DFT results

monoclinic CuCo₂AlO₄ (No. 12) was studied in TPSS, where its volume per atom equals 10.1 Å3/atom.